According to HSE06, ordered In₀.₅Ga₀.₅Sb (001) (I4̄2d, tetragonal) (outermost layer half a plane of Sb, subsurface InGa, from the bulk band edges) has an ionisation energy of 4.79 eV.

At the r2SCAN+rVV10 level, BaTe₂ (001) (Pnma, orthorhombic) (outermost layer Te, subsurface Te, from the bulk band edges) shows an ionisation energy of 5.40 eV.

At the r2SCAN level, ZnWO₄ (011) (P2/c, monoclinic) (outermost layer O, subsurface Zn, from the bulk band edges) shows an ionisation energy of 7.01 eV.

At the HSE06 level, wurtz-stannite Ag₂CdSiS₄ (010) (outermost layer Ag₂S₂, subsurface SiS, from the bulk band edges) shows an ionisation energy of 6.09 eV.

According to r2SCAN+U, FeIn₃Ti₂O₁₀ (101) (P2₁, monoclinic) (outermost layer O, subsurface 2 O, from the bulk band edges) has an ionisation energy of 6.84 eV.

According to HSE06, Ba₆Fe₈S₁₅ (100) (I4/m, tetragonal) (outermost layer S, subsurface half a plane of Ba, 2 S and 2 Fe, from the bulk band edges) has an ionisation energy of 4.41 eV.

According to r2SCAN, KMnO₄ (100) (Pnma, orthorhombic) (outermost layer O, subsurface Mn, 2 O and KO, from the bulk band edges) has an ionisation energy of 8.66 eV.

At the r2SCAN level, ordered Ba₀.₈Sr₀.₂SnO₃ (001) (P4/mmm, tetragonal) (outermost layer BaO, subsurface SnO₂, BaO, SnO₂, BaO, SnO₂ and BaO, from the bulk band edges) shows an ionisation energy of 3.87 eV.